Computed values

Crystal & System & Functional & Remark & Initial-state O 1s binding-energy shift (relative to its element's mean in the defect-free film) [eV] & Initial-state O 1s binding-energy shift (relative to the same atom without the defect) [eV] \\
\hline
amorphous In-Zn oxide (In:Zn = 1:5) & O atom (bonded to 4 Zn; 2.53 Å from the defect) at interstitial H (charge -1; as H on metal; nearest metals Zn at 1.6 Å, Zn at 1.6 Å, Zn at 2.6 Å, Zn at 2.7 Å and Zn at 2.9 Å) & r2SCAN & not checked against measurements; a learned potential made the glass; the structure isn't a minimum in HSE06; usually not the lowest form at this charge; includes a lasting rearrangement of the glass; without the cell's charged background, about 0.2 eV higher per unit of positive charge; with the core hole its sign may differ & 0.03 & 0.06 \\
amorphous gallium zinc oxide with an atomic Ga:Zn ratio of 2:1 & O atom (bonded to 3 Ga; 2.54 Å from the defect) at an O vacancy holding two H (charge 0; as two H on metals; the missing O was bonded to 2 Ga and 2 Zn; nearest metals Zn at 1.7 Å, Ga at 2.0 Å, Ga at 2.2 Å, Zn at 2.4 Å and Zn at 3.5 Å) & r2SCAN & not checked against measurements; a learned potential made the glass; with the core hole its sign may differ & 0.46 & 0.00 \\
non-crystalline In–Ga–Zn oxide with [In]:[Ga]:[Zn] = 5:1:6 & O atom (neighbours Zn at 1.92 Å (which has 3 O), Zn at 1.94 Å (4 O), Zn at 2.00 Å (4 O), In at 2.10 Å (5 O); 3.43 Å from the defect) at interstitial H (charge -1; as H on metal; nearest metals Zn at 1.6 Å, Zn at 1.9 Å, In at 2.0 Å, Zn at 2.2 Å and In at 3.4 Å) & r2SCAN & not checked against measurements; a learned potential made the glass; usually not the lowest form at this charge; without the cell's charged background, about 0.2 eV higher per unit of positive charge; with the core hole its sign may differ & 0.65 & 0.44 \\
non-crystalline In–Ga–Zn oxide with [In]:[Ga]:[Zn] = 1:2:1 & O atom (bonded to 2 In, 1 Ga and 1 Zn; 2.66 Å from the defect) at an O vacancy (charge +2; the missing O was bonded to 1 In and 2 Ga; nearest metals In at 2.4 Å, Ga at 2.4 Å, Zn at 2.7 Å, Zn at 2.8 Å and Zn at 3.0 Å) & r2SCAN & not checked against measurements; a learned potential made the glass; without the cell's charged background, about 0.2 eV higher per unit of positive charge; with the core hole its sign may differ & -0.09 & 0.16 \\
glassy Ga2O3 & O atom (bonded to 3 Ga; 2.41 Å from the defect) at interstitial H (charge -1; as H on metal; nearest metals Ga at 1.6 Å, Ga at 2.0 Å, Ga at 2.7 Å, Ga at 2.9 Å and Ga at 2.9 Å) & r2SCAN & not checked against measurements; a learned potential made the glass; usually not the lowest form at this charge; without the cell's charged background, about 0.2 eV higher per unit of positive charge; with the core hole its sign may differ & -0.26 & -0.45 \\
non-crystalline In–Ga–Zn oxide with [In]:[Ga]:[Zn] = 5:1:3 & O atom (bonded to 3 In and 1 Zn; 3.24 Å from the defect) at an O vacancy (charge +2; the missing O was bonded to 3 In and 1 Zn; nearest metals Zn at 2.1 Å, In at 2.5 Å, In at 2.6 Å, In at 2.8 Å and Zn at 3.1 Å) & r2SCAN & not checked against measurements; a learned potential made the glass; includes a lasting rearrangement of the glass; without the cell's charged background, about 0.2 eV higher per unit of positive charge; with the core hole its sign may differ & 0.28 & 0.05 \\
amorphous indium gallium oxide with an atomic In:Ga ratio of 1:2 & O atom (bonded to 1 In and 2 Ga; 3.97 Å from the defect) at interstitial H (charge -1; as H on metal; nearest metals Ga at 1.6 Å, In at 2.5 Å, Ga at 2.7 Å, Ga at 2.8 Å and In at 3.5 Å) & r2SCAN & not checked against measurements; a learned potential made the glass; usually not the lowest form at this charge; includes a lasting rearrangement of the glass; without the cell's charged background, about 0.2 eV higher per unit of positive charge; with the core hole its sign may differ & -0.72 & -0.04 \\
amorphous gallium zinc oxide with an atomic Ga:Zn ratio of 1:5 & O atom (bonded to 2 Ga and 1 Zn; 2.72 Å from the defect) at an O vacancy holding two H (charge 0; as two H on metals; the missing O was bonded to 2 Ga and 1 Zn; nearest metals Ga at 1.8 Å, Zn at 2.0 Å, Ga at 2.8 Å, Zn at 3.2 Å and Zn at 3.3 Å) & r2SCAN & not checked against measurements; a learned potential made the glass; includes a lasting rearrangement of the glass; with the core hole its sign may differ & 0.26 & 0.24 \\
low-density a-InGaZnO4 (ρ = 5.53 g/cm³) & O atom (bonded to 2 In and 1 Ga; 3.61 Å from the defect) at interstitial H (charge +1; as a hydroxyl; nearest metals In at 2.5 Å, In at 2.6 Å, Ga at 2.9 Å, In at 3.2 Å and In at 3.5 Å) & r2SCAN & not checked against measurements; a learned potential made the glass; without the cell's charged background, about 0.2 eV higher per unit of positive charge; with the core hole its sign may differ & 0.21 & 0.02 \\
amorphous Ga-Zn oxide (Ga:Zn = 1:1) & O atom (bonded to 1 Ga and 3 Zn; 3.46 Å from the defect) at an O vacancy holding one H (charge -1; as H on metal; the missing O was bonded to 1 Ga and 3 Zn; nearest metals Zn at 1.7 Å, Ga at 1.7 Å, Zn at 1.8 Å, Zn at 2.1 Å and Zn at 3.7 Å) & r2SCAN & not checked against measurements; a learned potential made the glass; it may ionize in a larger cell; metals trap two of the electrons; without the cell's charged background, about 0.2 eV higher per unit of positive charge; with the core hole its sign may differ & -0.27 & -0.34 \\
amorphous indium gallium oxide with an atomic In:Ga ratio of 1:1 & O atom (bonded to 1 In and 2 Ga; 2.58 Å from the defect) at an O vacancy (charge +2; the missing O was bonded to 3 Ga; nearest metals Ga at 2.2 Å, Ga at 2.2 Å, Ga at 2.8 Å, Ga at 2.9 Å and Ga at 3.5 Å) & r2SCAN & not checked against measurements; a learned potential made the glass; without the cell's charged background, about 0.2 eV higher per unit of positive charge; with the core hole its sign may differ & 0.62 & 0.09 \\
amorphous In-Ga oxide (In:Ga = 1:5) & O atom (bonded to 2 In and 1 Ga; to 2 In and 2 Ga without the defect; 2.35 Å from the defect) at an O vacancy holding one H (charge -1; as H on metal; the missing O was bonded to 3 Ga; nearest metals Ga at 2.0 Å, Ga at 2.2 Å, Ga at 2.2 Å, Ga at 3.4 Å and In at 3.5 Å) & r2SCAN & not checked against measurements; a learned potential made the glass; it may ionize in a larger cell; metals trap two of the electrons, and in HSE06 such forms are almost never as stable as charge +1; without the cell's charged background, about 0.2 eV higher per unit of positive charge; with the core hole its sign may differ & -0.37 & -0.28 \\
amorphous In-Ga-Zn oxide (In:Ga:Zn = 1:4:1) & O atom (bonded to 2 Ga and 1 Zn; to 3 Ga without the defect; 2.88 Å from the defect) at an O vacancy holding one H (charge -1; as H on metal; the missing O was bonded to 3 Ga; nearest metals Ga at 1.5 Å, Ga at 2.1 Å, Ga at 2.4 Å, Ga at 3.7 Å and Ga at 3.8 Å) & r2SCAN & not checked against measurements; a learned potential made the glass; metals trap two of the electrons, and in HSE06 such forms are almost never as stable as charge +1; without the cell's charged background, about 0.2 eV higher per unit of positive charge; with the core hole its sign may differ & -0.39 & 0.11 \\
amorphous indium gallium oxide with an atomic In:Ga ratio of 3:1 & O atom (bonded to 4 In; 3.31 Å from the defect) at interstitial H (charge -1; as a hydroxyl; nearest metals Ga at 2.3 Å, Ga at 2.4 Å, In at 2.8 Å, In at 3.0 Å and In at 3.1 Å) & r2SCAN & not checked against measurements; a learned potential made the glass; it may ionize in a larger cell; metals trap two of the electrons, and in HSE06 such forms are almost never as stable as charge +1; without the cell's charged background, about 0.2 eV higher per unit of positive charge; with the core hole its sign may differ & 0.26 & 0.10 \\
amorphous gallium zinc oxide with an atomic Ga:Zn ratio of 1:2 & O atom (bonded to 1 Ga and 3 Zn; to 1 Ga and 2 Zn without the defect; 2.70 Å from the defect) at an O vacancy holding two H (charge 0; as two H on metals; the missing O was bonded to 2 Ga and 1 Zn; nearest metals Zn at 1.7 Å, Ga at 2.3 Å, Ga at 2.3 Å, Zn at 3.4 Å and Ga at 3.4 Å) & r2SCAN & not checked against measurements; a learned potential made the glass; with the core hole its sign may differ & 0.32 & 0.36 \\
amorphous In-Ga-Zn oxide (In:Ga:Zn = 3:2:1) & O atom (bonded to 2 In and 1 Ga; 3.66 Å from the defect) at an O vacancy (charge +2; the missing O was bonded to 2 In, 1 Ga and 1 Zn; nearest metals Ga at 2.0 Å, In at 2.1 Å, Zn at 2.2 Å, In at 2.2 Å and In at 3.4 Å) & r2SCAN & not checked against measurements; a learned potential made the glass; without the cell's charged background, about 0.2 eV higher per unit of positive charge; with the core hole its sign may differ & 0.07 & 0.10 \\
non-crystalline In–Ga–Zn oxide with [In]:[Ga]:[Zn] = 2:3:1 & O atom (bonded to 1 In, 1 Ga and 1 Zn; 3.26 Å from the defect) at interstitial H (charge +1; as a hydroxyl; nearest metals Ga at 2.5 Å, In at 2.7 Å, In at 2.9 Å, Zn at 3.1 Å and Ga at 3.1 Å) & r2SCAN & not checked against measurements; a learned potential made the glass; without the cell's charged background, about 0.2 eV higher per unit of positive charge; with the core hole its sign may differ & -0.18 & 0.23 \\
amorphous In-Zn oxide (In:Zn = 1:3) & O atom (bonded to 4 Zn; 3.92 Å from the defect) at interstitial H (charge -1; as a hydroxyl; nearest metals Zn at 2.4 Å, Zn at 2.7 Å, Zn at 2.7 Å, In at 2.8 Å and In at 2.9 Å) & r2SCAN & not checked against measurements; a learned potential made the glass; it may ionize in a larger cell; metals trap two of the electrons, and in HSE06 such forms are almost never as stable as charge +1; includes a lasting rearrangement of the glass; without the cell's charged background, about 0.2 eV higher per unit of positive charge; with the core hole its sign may differ & -0.25 & -0.10 \\
amorphous indium zinc oxide with an atomic In:Zn ratio of 2:1 & O atom (of a hydroxyl; neighbours Zn at 2.13 Å (which has 5 O), In at 2.17 Å (6 O), In at 2.27 Å (6 O); H at 0.978 Å; 0.98 Å from the defect) at interstitial H (charge +1; as a hydroxyl; nearest metals Zn at 2.4 Å, In at 2.5 Å, Zn at 2.5 Å, In at 2.9 Å and Zn at 3.1 Å) & r2SCAN & not checked against measurements; a learned potential made the glass; without the cell's charged background, about 0.2 eV higher per unit of positive charge; with the core hole its sign may differ & 0.56 & 1.38 \\
amorphous In-Ga-Zn oxide (In:Ga:Zn = 2:1:3) & O atom (bonded to 1 In and 4 Zn; 3.70 Å from the defect) at interstitial H (charge +1; as a hydroxyl; nearest metals Zn at 2.4 Å, Zn at 2.5 Å, Zn at 2.6 Å, Ga at 2.9 Å and Zn at 3.2 Å) & r2SCAN & not checked against measurements; a learned potential made the glass; includes a lasting rearrangement of the glass; without the cell's charged background, about 0.2 eV higher per unit of positive charge; with the core hole its sign may differ & 0.72 & -0.04 \\
non-crystalline In–Ga–Zn oxide with [In]:[Ga]:[Zn] = 1:1:2 & O atom (neighbours Zn at 1.88 Å (which has 3 O), Zn at 1.99 Å (4 O), In at 2.25 Å (6 O), In at 2.53 Å (5 O); 2.4 Å from the defect) at an O vacancy (charge +2; the missing O was bonded to 1 Ga and 3 Zn; nearest metals Zn at 2.1 Å, Zn at 2.3 Å, Ga at 2.9 Å, Zn at 2.9 Å and Zn at 3.4 Å) & r2SCAN & not checked against measurements; a learned potential made the glass; without the cell's charged background, about 0.2 eV higher per unit of positive charge; with the core hole its sign may differ & 0.69 & 0.69 \\
amorphous gallium zinc oxide with an atomic Ga:Zn ratio of 5:1 & O atom (bonded to 3 Ga; 3.84 Å from the defect) at an O vacancy (charge 0; the missing O was bonded to 1 Ga and 2 Zn; nearest metals Ga at 1.5 Å, Zn at 1.6 Å, Zn at 2.5 Å, Ga at 3.2 Å and Ga at 3.5 Å) & r2SCAN & not checked against measurements; a learned potential made the glass; with the core hole its sign may differ & -0.45 & 0.03 \\
non-crystalline In–Ga–Zn oxide with [In]:[Ga]:[Zn] = 3:1:1 & O atom (bonded to 1 In and 2 Ga; 3.27 Å from the defect) at an O vacancy with one H 2.8 Å away (charge -1; as H on metal; the missing O was bonded to 3 In and 1 Ga; the metals nearest to the vacant site are Ga at 1.4 Å, In at 2.0 Å, In at 2.5 Å, In at 3.6 Å and Ga at 3.9 Å) & r2SCAN & not checked against measurements; a learned potential made the glass; metals trap two of the electrons, and in HSE06 such forms are almost never as stable as charge +1; without the cell's charged background, about 0.2 eV higher per unit of positive charge; with the core hole its sign may differ & 0.27 & -0.32 \\
amorphous In-Ga-Zn oxide (In:Ga:Zn = 1:3:2) & O atom (bonded to 2 Ga and 1 Zn; 3.27 Å from the defect) at interstitial H (charge -1; as a hydroxyl; nearest metals Ga at 2.5 Å, Zn at 2.5 Å, Zn at 2.6 Å, Ga at 2.7 Å and In at 2.9 Å) & r2SCAN & not checked against measurements; a learned potential made the glass; metals trap two of the electrons, and in HSE06 such forms are almost never as stable as charge +1; includes a lasting rearrangement of the glass; without the cell's charged background, about 0.2 eV higher per unit of positive charge; with the core hole its sign may differ & -0.39 & -0.51 \\